DFT results

Q: What does rVV10 give for monoclinic ordered LaI₀.₅Br₂.₅ (space group Cm, #8)?
A: The formation energy is -2.3 eV per atom.

Task: estimate the rVV10 result for HfPt2Se5Te (space group Cm).
Answer: formation energy -0.6 eV per atom

Task: estimate the MACE-MPA-0 (machine-learned potential) result for trigonal Ti₅WC₃ (space group P3m1, #156).
Answer: formation energy -0.6 eV per atom

Q: What does HSE06 give for EuInAlGe2 (space group P3m1)?
A: The formation energy is -0.4 eV per atom.

Q: What does AM05 give for FrK2I2Br (space group Cm) (remark: doubtful: it includes the strain energy of another functional's geometry)?
A: The formation energy is -1.6 eV per atom.

Q: What does MACE-MPA-0+D3(BJ) (machine-learned potential) give for MgCdZn3S5 (space group R3m)?
A: The formation energy is -0.9 eV per atom.

Q: What does PBEsol give for trigonal In₂Al₂PN₃ (space group P3m1, #156)?
A: The formation energy is -0.4 eV per atom.

Q: What does r2SCAN+D3(BJ) give for orthorhombic ordered Cd₀.₅Zn₀.₅S (space group Pmn2₁, #31)?
A: The formation energy is -0.9 eV per atom.

Task: estimate the r2SCAN result for tetragonal LaMg₆Al₂ (space group P4/mmm, #123).
Answer: formation energy -0.2 eV per atom

Q: What does BEEF-vdW give for orthorhombic H₂I₃ (space group Fdd2, #43) (remark: doubtful: it relaxed to a cell whose proportions differ from the given one's by over 8%)?
A: The formation energy is -0.1 eV per atom.

Q: What does rSCAN give for Mg3AuCu2 (space group P-3m1)?
A: The formation energy is -0.3 eV per atom.

Q: What does PBEsol give for rhombohedral ordered Cd₀.₈Zn₀.₂S₀.₆Se₀.₄ (space group R3m, #160)?
A: The formation energy is -0.6 eV per atom.

Q: What does HSE06 give for rhombohedral TiNbC₂ (space group R3m, #160)?
A: The formation energy is -0.6 eV per atom.

Task: estimate the PBEsol result for trigonal ordered Ba₀.₅Sr₀.₅CdOS (space group P3m1, #156).
Answer: formation energy -1.7 eV per atom

Task: estimate the HSE06 result for trigonal Pt₃Cd₂ (space group P3̄m1, #164).
Answer: formation energy -0.2 eV per atom

Task: estimate the r2SCAN+D3(BJ)-ATM result for orthorhombic CaIn₂O₄ (space group Cmcm, #63).
Answer: formation energy -2.3 eV per atom

Task: estimate the PBEsol result for Zr2VC2N (space group I4/mmm).
Answer: formation energy -0.9 eV per atom

Q: What does OFR2 give for MgZn2Se3 (space group P63mc)?
A: The formation energy is -0.9 eV per atom.

Task: estimate the RPA@r2SCAN result for tetragonal V₂Ir₃In (space group P4/mmm, #123).
Answer: formation energy -0.4 eV per atom

Q: What does LDA give for hexagonal Zr₄AlAsN₂ (space group P6̄m2, #187) (remark: doubtful: it includes the strain energy of another functional's geometry)?
A: The formation energy is -1.6 eV per atom.

Task: estimate the r2SCAN result for tetragonal ordered Na₀.₅K₀.₅CdAs (space group P4mm, #99).
Answer: formation energy -0.5 eV per atom

Q: What does PET-OMat-S (machine-learned potential) give for trigonal Ba₃S₂Se (space group P3̄m1, #164)?
A: The formation energy is -2.1 eV per atom.

Q: What does PBEsol give for hexagonal VIrCo (space group P6₃/mmc, #194)?
A: The formation energy is -0.4 eV per atom.

Q: What does r2SCAN give for monoclinic Cs₂MoO₂S₂ (space group C2/c, #15)?
A: The formation energy is -1.8 eV per atom.